Computed values

crystal & space group & method & unit-cell edge length a [angstrom] & unit-cell edge length c [angstrom] \\
\hline
MnAuZn2 & I-4m2 & PBEsol & 4.008 & 7.180 \\